DFT results

When a surface In atom (bonded to 5 O; 1.4 Å below the surface's top heavy atom) of a-InGaZnO₄ functionalized with OH at 6.9 groups/nm² is calculated with r²SCAN ΔSCF on r²SCAN+rVV10 geometries (remark: its lab check passed, but had no case like this; one small patch, and a learned potential made the glass; the surface is metastable, as it has a lower form), the In 3d5/2 BE shift from the substrate signal is 0.70 eV, the initial-state contribution to the In 3d5/2 core-level shift relative to the substrate peak is 0.38 eV and the relaxation contribution to the In 3d5/2 chemical shift with respect to the substrate peak is 0.32 eV.
We ran r²SCAN ΔSCF on r²SCAN+rVV10 geometries on a surface In atom (bonded to 5 O, and to O of the adsorbate; 1.2 Å below the adsorbate-free surface's top heavy atom; one of 2 alike) beside reacted acetic acid (split into C2H3O2 (on In) and H (on O)) on adsorbate-free In₂O₃(111) in the bixbyite structure (coverage = 0.56/nm2) (remark: other products may be lower) and found that its In 3d5/2 BE shift from the substrate signal is 0.18 eV, its initial-state contribution to the In 3d5/2 core-level shift relative to the substrate peak is 0.03 eV and its relaxation contribution to the In 3d5/2 chemical shift with respect to the substrate peak is 0.15 eV.